DFT (PBEsol) gives SnPtRhSc (I-4m2, No. 119) (remark: without LO-TO splitting) a top optical phonon of 271 cm-1.

PET-MAD-S 1.6 (machine-learned potential) gives La4AgZn2Al (R-3m) (remark: without LO-TO splitting) a top optical phonon of 195 cm-1.

DFT (PBEsol) predicts that Sc3AuAl2 (P4/mmm) (remark: without LO-TO splitting) has a top optical phonon of 279 cm-1.

r2SCAN meta-GGA predicts that CuAuF6 (P2_1/c, No. 14) (remark: without LO-TO splitting) has a top optical phonon of 559 cm-1.

MACE-MPA-0 (machine-learned potential) gives ordered Mg0.25Cd0.5Zn0.25O (C2/m, No. 12) (remark: without LO-TO splitting) a top optical phonon of 468 cm-1.

PET-MAD-S 1.6+D3(BJ) (machine-learned potential) predicts that PbLi2Na2Sb2 (R-3m, No. 166) (remark: without LO-TO splitting) has a top optical phonon of 298 cm-1.

PET-MAD-S 1.6 (machine-learned potential) gives Ti2PdN (P63/mmc) (remark: without LO-TO splitting) a top optical phonon of 611 cm-1.

SevenNet-l3i5 (machine-learned potential) predicts that Ni2Zr3Si4 (C2/m, No. 12) (remark: without LO-TO splitting) has a top optical phonon of 408 cm-1.

DFT (PBEsol) predicts that Ni3Fe4 (R3m, No. 160) (remark: without LO-TO splitting) has a top optical phonon of 334 cm-1.

DFT (PBEsol) gives NiTiHf2 (P4/mmm, No. 123) (remark: without LO-TO splitting) a top optical phonon of 237 cm-1.

SevenNet-l3i5+D3(BJ) (machine-learned potential) predicts that BaOsF6 (R-3) (remark: without LO-TO splitting) has a top optical phonon of 607 cm-1.

MACE-MPA-0 (machine-learned potential) gives Zr2PtPdGa2 (P-6m2) (remark: without LO-TO splitting) a top optical phonon of 214 cm-1.